Calculations on a surface Pt atom (bonded to 9 Pt, and to C of the adsorbate; 1.0 Å below the adsorbate-free surface's top heavy atom; one of 2 alike) beside the adsorbed product of the step Ru(dmbd)(CO)3 → Ru(dmbd)(CO)2* + CO* (dmbd = 2,3-dimethylbutadiene) on 0.25 ML O(fcc)/Pt(111)-(2×2) (θ = 0.94 nm⁻²) with PBEsol ΔSCF on r²SCAN+rVV10 geometries (remark: its lab check passed, but had no case like this; the program warned about the relaxation's electronic state; the product may have lower forms) yield a binding energy of the Pt 4f7/2 photoemission line (zero at the Fermi level, calibrated using one measured line) of 71.33 eV and a Pt 4f7/2 chemical shift referenced to the substrate's own Pt 4f7/2 line of 0.26 eV.